Calculated properties

Crystal & Symmetry & System & Theory & Result \\
\hline
Ba3In2O5Cl2 & I4/mmm, No. 139 & I atom occupying a Cl lattice site (I_Cl), sublattice concentration 1/4 & r2SCAN meta-GGA & unit-cell edge length a 4.260 Å; lattice parameter c 26.95 Å; ⟨dNN⟩ (dopant site, 14-fold coordination) 3.821 Å; relative change in mean atomic volume 7.538 % \\
Zr5Sb3Se & P6_3/mcm, No. 193 & - & r2SCAN meta-GGA & unit-cell edge length a 8.559 Å; lattice parameter c 6.113 Å \\